DFT results

orthorhombic perovskite ZnGeO₃, substitutional Co on the Ge site, 1 in 8 by r2SCAN+rVV10 (remark: doubtful: the run may have ended in a false, metastable or unconverged electronic or spin state) -> net spin moment of the cell 5 μB, largest spin moment on one atom 3.203 μB
Rb₂TeAt₆ (space group I4/m) by WC (remark: doubtful: it includes the strain energy of another functional's geometry) -> formation energy -0.80 eV/atom
HfZrSe₁₀ (space group Amm2) by rVV10 -> calculated band gap 0.00 eV
Co5Pt2Pd (space group I4/mmm), Ga substituting for Co (next to 8 Co and 4 Pt), 1 in 20 by PBEsol+DMFT -> largest lasting moment of a d shell in the paramagnet 1.513 μB, largest instantaneous moment of a d shell 1.853 μB
Mg₂C₃ (space group C2/m) by mBEEF -> volume 10.8 Å³/atom
Nb₁₀Si₆C (space group P3̄1m) by hybrid DFT (HSE06) -> density of states within about 0.4 eV of the Fermi level 0.385 states/eV per atom
Hf2NiSi2 (space group C2/m) by DFT-PBEsol -> density of states within about 0.2 eV of the Fermi level 0.543 states/eV per atom, shear modulus (Hill average) 90.92 GPa, Young's modulus (Hill average) 232.7 GPa, Poisson's ratio (Hill average) 0.280, longitudinal speed of sound in a polycrystal 5.382 km/s, transverse speed of sound in a polycrystal 2.975 km/s
VNiGe (space group P2₁/m) by DFT-PBEsol -> density of states within about 0.2 eV of the Fermi level 0.594 states/eV per atom, shear modulus (Hill average) 82.36 GPa, Young's modulus (Hill average) 216.2 GPa, Poisson's ratio (Hill average) 0.312, longitudinal speed of sound in a polycrystal 6.087 km/s, transverse speed of sound in a polycrystal 3.179 km/s
Ir₂RhPt (space group P4/mmm), neutral Pt-on-Rh antisite defect, 32-atom cell, from the pure elements by DFT-PBEsol -> formation energy 0.29 eV
CsRbAg6Se4 (space group Cm) by MS-B86bl (remark: doubtful: it includes the strain energy of another functional's geometry) -> energy of mixing from CsAg3Se2 and RbAg3Se2 in the C2/m structure 1.504 meV/atom
Ti₂Fe (space group I4/mmm), (110) surface, 12.5 Å film by DFT-PBEsol -> work function 4.21 eV
CaYAgAl (space group F4̄3m) by r2SCAN+SOC -> density of states within about 0.4 eV of the Fermi level 0.519 states/eV per atom